Calculated properties

| compound | symmetry | case | method | remark | highest phonon wavenumber at q = 0 (without LO–TO splitting) [1/cm] |
|---|---|---|---|---|---|
| Al5PAsSb3 | R3m | - | r2SCAN meta-GGA | without LO-TO splitting | 428 |
| YSeI | Pmmn, no. 59 | -2% biaxial strain parallel to (001) | optB88-vdW | without LO-TO splitting | 221 |
| ordered SbP0.75As1.25Al | Cm, no. 8 | - | r2SCAN meta-GGA | without LO-TO splitting | 469 |
| ordered Mg0.75Zn0.25O | Imm2, no. 44 | pressure: 4 GPa | GGA-PBEsol | without LO-TO splitting | 571 |
| Pd3Zr | Pm-3m, no. 221 | - | PET-OMat-S (machine-learned potential) | without LO-TO splitting | 191 |
| Ag2Mg2Ca | I4/mmm, no. 139 | -1% biaxial strain parallel to (100) | r2SCAN meta-GGA | doubtful: the k-mesh, or the interpolation on it, may be too coarse; without LO-TO splitting | 278 |
| 1T-TaSe2 | P-3m1 | +1.6% uniaxial strain along [11-20] | BEEF-vdW | without LO-TO splitting | 254 |
| NbTaN | P4/nmm, no. 129 | - | GGA-PBEsol | without LO-TO splitting | 592 |
| Y3SeP2 | Immm, no. 71 | - | r2SCAN meta-GGA | without LO-TO splitting | 305 |
| rock-salt barium telluride | - | -1.5% biaxial strain parallel to (110) | PET-OMat-S (machine-learned potential) | without LO-TO splitting | 98 |
| Cu2Ag3 | Immm | on the lattice of Au2Ag3 | SevenNet-l3i5 (machine-learned potential) | without LO-TO splitting | 124 |
| LaCa2O3 | P-3m1, no. 164 | - | r2SCAN meta-GGA | without LO-TO splitting | 484 |
| Sc2CuSi2 | P4/mbm | - | GGA-PBEsol | without LO-TO splitting | 419 |
| ordered AuAl0.5Ga0.5S2 | I-4, no. 82 | - | r2SCAN meta-GGA | without LO-TO splitting | 427 |
| AuH4WNS4 | I-4, no. 82 | at the lattice parameters of AgH4WNS4 | MACE-MPA-0+D3(BJ) (machine-learned potential) | without LO-TO splitting | 3199 |
| RhHfP | F-43m, no. 216 | - | GGA-PBEsol | without LO-TO splitting | 256 |